Crystal  Symmetry  experiment  Theory  Net moment [μB/atom]
cubic ZrCu₄In  F-43m  -  r²SCAN  0.0
CaSc2O4  Cmcm  -  r²SCAN  0.0
orthorhombic GaOCl  Pmmn  -  r2SCAN+rVV10  0.0
monoclinic Sc₂V₃F₁₅  P2/m  -  r2SCAN+U  0.0
monoclinic Na₂ZrSe₃  C2/m  -  r²SCAN  0.0
tetragonal Rb₂KAlF₆  I-4  -  HSE  0.0
orthorhombic Ag₂SnSe₃  Cmc2₁  -  r2SCAN+rVV10  0.0
tetragonal AgO  I4₁/amd  -  GGA-PBE  0.0
cubic PdAlSn  F-43m  -  r²SCAN  0.0
orthorhombic Ti₃Co  Cmcm  -  GGA-PBE  0.0
CrMnP8  P1  -  r2SCAN+rVV10  0.1
cubic B₄CN₃  P-43m  -  r²SCAN  0.0
Ti2CuP  P21/m  -  r²SCAN  0.0
hexagonal Sc₂Be₃Zn  P6₃/mmc  -  r²SCAN  0.0
tetragonal Cs₂AgAuF₆  I4/mmm  -  r2SCAN+rVV10  0.0
rhombohedral LaGa(BO₃)₂  R-3c  -  r²SCAN  0.0
tetragonal AgBaSeF  P4/nmm  -  r2SCAN+rVV10  0.0
hexagonal Zr₂GaN  P6₃/mmc  -  GGA-PBE  0.0
Co2Se3S12  R3  -  GGA-PBE  0.0
perovskite LaYO₃  -  -  GGA-PBE  0.0
orthorhombic Ni(OH)F  Pmn2₁  -  r2SCAN+U  0.0
(H3O)UO2(PO4)  P21  -  r2SCAN+rVV10  0.0
MgIn2S2  P-3m1  -  r2SCAN+rVV10  0.0
tetragonal LiCrH₂  P4/mmm  -  r²SCAN  0.0
beta-oxalic acid (C₂H₂O₄)  -  -  r2SCAN+D4  0.0
orthorhombic LiFeCl₃  Amm2  -  r2SCAN+U  0.4
NaMnCrF6  P-31c  NaMnCrF6 (phase not stated): saturation moment per atom = 0.67 μB (4.2 K)  GGA-PBE  0.9
monoclinic LaCuSe₂  P2₁/c  -  r2SCAN+D4  0.0
KNbAs2  I-42d  -  GGA-PBE  0.0
tetragonal RbMn₄As₃  P4/mmm  -  r2SCAN+rVV10  0.0
orthorhombic SrCa₂Ag₂  Cmmm  -  r²SCAN  0.0
tetragonal La₂Bi₂Th₃O₁₂  I4/mmm  -  r2SCAN+rVV10  0.0